crystal	case	functional	remark	result
O-precovered W(110) (θ = 0.5 ML, threefold hollows, 2×1 structure)	reaction Ru(EtCp)2 → C14H17Ru* + H* (by C-H scission, on the surface's metal atoms; Ru(EtCp)2 = bis(ethylcyclopentadienyl)ruthenium) at a full inhibitor layer of (dimethylamino)trimethylsilane (bound by SiMe3(NMe2) → SiC3H9* + C2H6N*; 1.2 per nm²), less one molecule per cell,, 1.70 nm² cell, gas at 10 Pa	transition-state theory on rev-vdW-DF2//r2SCAN+rVV10	not checked against measurements; assumes that the H is carried off; with estimated vibrations	log10 of the net rate per site in s⁻¹, ignoring competing reactions (150 °C) 2.2; log10 of the net rate per site in s⁻¹, ignoring competing reactions (250 °C) 1.6; log10 of the net rate per site in s⁻¹, ignoring competing reactions (350 °C) 1.2
amorphous HfO<sub>2</sub> bearing 6.7 fluorine atoms per square nanometer	reaction Mo(CO)6 → Mo(CO)5* + CO, 1.19 nm² cell, gas at 10 Pa	transition-state theory on ωB97M-V//r2SCAN+rVV10	r2SCAN+rVV10 missed its lab check on sticking probabilities; includes a rearrangement of the surface; one patch of a glass that a learned potential made; the slab has a lower form	log10 of the net rate per site in s⁻¹, ignoring competing reactions (150 °C) -7.9; log10 of the net rate per site in s⁻¹, ignoring competing reactions (250 °C) -6.6; log10 of the net rate per site in s⁻¹, ignoring competing reactions (350 °C) -5.6; log10 of the net rate per site in s⁻¹, ignoring competing reactions (450 °C) -4.9
β-Si3N4(0001) with 6.0 OH and 6.0 NH per nm², carrying the product of O-H* + Ru(dmpd)2 → O-Ru(dmpd)* + Hdmpd	H2 adsorbed, 1.50 nm² cell	r2SCAN+rVV10	the precursor's own reaction is doubtful; the slab has a lower form	shortest distance from the molecule's H to the surface's Ru 1.68 Å; elongation of the molecule's most stretched H-H bond on adsorption 18 %; net Bader charge of the adsorbed molecule -0.02 e
bare TiN(100)	reaction TiI4 → TiI3* + I* at a full inhibitor layer of butanethiol (bound by BuSH → C4H9S* + ½ H2; 5.6 per nm²), 1.78 nm² cell, gas at 10 Pa	transition-state theory on r2SCAN+rVV10	not checked against measurements; from a constrained structure, not a true saddle; its electronic state is in doubt; the final products' energy is unknown; the inhibitors move aside, over an unknown barrier; the reference layer relaxed to a lower form; with estimated vibrations	log10 of the net rate per site in s⁻¹, ignoring competing reactions (250 °C) -30.6; log10 of the net rate per site in s⁻¹, ignoring competing reactions (400 °C) -24.1; log10 of the net rate per site in s⁻¹, ignoring competing reactions (550 °C) -19.9
Si(100)-(2×1), with one H on each dimer atom, carrying the product of RuO4 → RuO3* + O* (with further changes of bonds, opening one of the surface's Si-Si bonds, with one of its O inserted into a bond of the surface)	reaction RuO(μ-O)2* + H2 → RuH(OH)(μ-O)2*, 1.18 nm² cell	optB88-vdW//r2SCAN+rVV10	not checked against measurements; its electronic state is in doubt; the precursor's own reaction is doubtful; the reference surface relaxed to a lower form; the surface rearranged as it relaxed	activation barrier (from the adsorbed state) 0.22 eV; transition-state energy (relative to the separated reactants) 0.13 eV; largest barrier from a minimum on the path itself 1.22 eV
amorphous SiO2 with 4.1 OH per nm²	reaction O-[C5H10F3Si]* + HfCl4 → O-HfCl3* + [C5H10F3Si]Cl at a full inhibitor layer of (dimethylamino)dimethyl(3,3,3-trifluoropropyl)silane (bound by SiMe2(C2H4CF3)(NMe2) + H* → SiC5H10F3* + C2H7N; 2.1 per nm²), 1.45 nm² cell, gas at 10 Pa	transition-state theory on r2SCAN+rVV10	not checked against measurements; one patch of a glass that a learned potential made; the slab has a lower form; with estimated vibrations	log10 of the net rate per site in s⁻¹, ignoring competing reactions (150 °C) -15.7; log10 of the net rate per site in s⁻¹, ignoring competing reactions (250 °C) -12.8; log10 of the net rate per site in s⁻¹, ignoring competing reactions (350 °C) -10.8
bare (0001) face of ruthenium	RuO4 adsorbed on a full inhibitor layer of octylphosphonic acid (bound by OctPO3H2 → PC8H18O3* + ½ H2; 5.7 per nm²), 1.57 nm² cell, gas at 10 Pa	transition-state theory on rev-vdW-DF2//r2SCAN+rVV10	not checked against measurements; with estimated vibrations	log10 of the equilibrium fractional coverage by the intact molecule, ignoring reactions (250 °C) -4.4
bare (111) face of copper	bis(2,4-dimethylpentadienyl)ruthenium adsorbed on a full inhibitor layer of butanethiol (bound by BuSH → C4H9S* + ½ H2; 6.1 per nm²), 1.48 nm² cell, gas at 10 Pa	transition-state theory on r2SCAN+rVV10	not checked against measurements; with estimated vibrations	log10 of the equilibrium fractional coverage by the intact molecule, ignoring reactions (250 °C) -11.9